{"compound": "CaSe2O5", "space_group": "Pbca", "system": "Cl on O's site, site 8c at 0.1 0.52 0.18", "method": "r²SCAN with HSE06 band edges", "trap level Et − Ev (0/+1) [eV]": 2.38, "trap depth Ec − Et (0/+1) [eV]": 2.53, "trap level Et − Ev (-1/0) [eV]": 2.95, "trap depth Ec − Et (-1/0) [eV]": 1.95}